Simulation summary

r2SCAN+rVV10 run on dimerized Si(100) slab (2×1 reconstruction, one terminal H per dimer atom), gain peak (mostly the antisymmetric C-H stretch of CH3 bonded to C) in the infrared difference spectrum (after less before, reacting groups only, field normal to the surface, 20 cm-1 line width) of the step Si-H* + Hf(NEtMe)4 → Si-Hf(NEtMe)3* + HNEtMe, 1.2 nm² cell (remark: the product may have lower forms) finished: harmonic normal-mode frequency = 3087 1/cm